Computed values

Ti$_{2}$Al$_{5}$Si in No. 115
functional: GGA-PBE
average volume per atom: 15.4 Å3/atom

Co$_{2}$H in No. 164, double counting: fixed, kelvin: 600
functional: PBEsol+DMFT at 600 K with a fixed double counting
percentage of magnetic-ion-derived states at the poorer edge of the DMFT gap E$_{g}$, reported as 0 if E$_{g}$ is zero or set by a wide band: 0.0 %
average long-lived magnetic moment of the Co atoms from DMFT: 0.7 Bohr magnetons